- triclinic Pd2Sn2Te7Se in P1: PET-MAD-S 1.6 (machine-learned potential) (remark: doubtful: the cell and its end members may not have kept one structure) energy of mixing from PdSnSe4 and PdSnTe4 in the P21/c structure 5.681 meV/atom
- monoclinic PdSnTeSe3 in P21: PBEsol (remark: doubtful: the cell and its end members may not have kept one structure) energy of mixing from PdSnSe4 and PdSnTe4 in the P21/c structure -3.240 meV/atom